{"formula": "Ti8Sn", "sg": "I4/mmm", "xc": "r²SCAN", "calculated band gap [eV]": 0.0}
{"formula": "Rb3SrCd2Cl9", "sg": "#164", "xc": "r²SCAN+rVV10", "electrons per atom (filled shells, Rb 4p)": 6.0, "band centre from the valence band top (filled shells, Rb 4p) [eV]": -8.84, "electrons per atom (filled shells, Cd 4d)": 10, "band centre from the valence band top (filled shells, Cd 4d) [eV]": -6.39, "electrons per atom (filled shells, Cl 3p)": 5.8, "band centre from the valence band top (filled shells, Cl 3p) [eV]": -1.07}
{"formula": "Sc4Mg3", "sg": "#139", "xc": "r²SCAN", "volume [Å³/atom]": 24}
{"formula": "C13H12S2", "sg": "#18", "xc": "r²SCAN+rVV10", "hole mass (along b) [m_e]": 2.2, "hole mass (along a) [m_e]": 5.9, "hole mass (along c) [m_e]": 11}
{"formula": "La5As4P", "sg": "#71", "xc": "r²SCAN+rVV10", "bulk modulus [GPa]": 73}
{"formula": "CrVF5", "sg": "C2/c", "xc": "r²SCAN+U", "magnetic moment [μB/atom]": 0.0, "experimental value": "saturation moment per atom 0.123 μB"}
{"formula": "Cs3Pb4Cl12", "sg": "#204", "xc": "r²SCAN+rVV10", "interband ε2 (3 eV)": 0.54, "interband ε2 (5 eV)": 3.2}
{"formula": "BaAgAmSe3", "sg": "#63", "xc": "r²SCAN+rVV10", "field gradient Vzz (Ag) [×10²¹ V/m²]": -2.45, "field gradient's asymmetry (Ag)": 0.95, "field gradient Vzz (Ba) [×10²¹ V/m²]": -1.32, "field gradient's asymmetry (Ba)": 0.01, "quadrupole coupling size (Ba) [MHz]": 7.55, "highest NQR line (Ba) [MHz]": 3.77}